First-principles data

* pristine (10$\bar{1}$0)-oriented slab of wurtzite-phase ZnO, Cl atom (in Cl3Si; bonded to Si; Cl-Si 2.02 Å; one of 2 alike) of the adsorbed product of the step Si2Cl6 → SiCl3* + SiCl3* (SiCl3 = trichlorosilyl), adsorbed at an areal density of 0.75/nm²: PBEsol ΔSCF on r2SCAN+rVV10 geometries (remark: its lab check passed, but had no case like this; the product may have lower forms) core-level Cl 2p3/2 binding energy (from the vacuum level of the adsorbate-free surface, calibrated to one measured line) 205.39 eV
* an Al vacancy near the interface of Si3N4 on the polar faces of Al0.25Ga0.75N, 5.8 Å into the Al0.25Ga0.75N from interface 1, the metal face, (0001), of Al0.25Ga0.75N against Si3N4, at a site bonded to 4 N: TASK (remark: one site in one model; the defect moves or rebonds away from this site; the same calculation in HSE06 missed its lab check) effective correlation energy U (charge +3) 0.82 eV